Calculated properties

We ran DFT-r2SCAN on SrPoO3 in R-3 and found that its net magnetic moment μ is 0.0 μB per atom. When beryllium fluoride (BeF2) in Cmcm is calculated with r²SCAN+rVV10, the net magnetic moment μ is 0.0 μB per atom. We ran DFT-r2SCAN on a neutral oxygen vacancy in CaRu2O6 in P-31m (oxygen chemical potential at its upper limit) and found that its E_form is 3.2 eV. We ran r²SCAN+U on NiFe2Si2O8 in P21/c and found that its V/N is 11 A^3/atom.